DFT results

Q: What does HSE06 on r²SCAN geometries give for an O atom (bonded to 2 In and 1 Ga at 1.82 to 2.20 Å) in InGaZnO4 (amorphous, quench rate = 3 K/ps) (pristine structure from quench run 7) (remark: such values missed their lab check; a learned potential made the glass)?
A: The quadrupole coupling C_Q of ¹⁷O is 5.59 MHz.